crystal & space group & method & energy of formation [eV/atom] \\
\hline
ordered In$_{0.25}$Al$_{0.75}$P$_{0.5}$As$_{0.5}$ & Cm, monoclinic & DFT-r2SCAN & -0.60 \\